Simulation summary

LiAgPbMnCl6 in R3 was studied in BEEF-vdW, where its enthalpy of formation equals -1.29 eV atom⁻¹.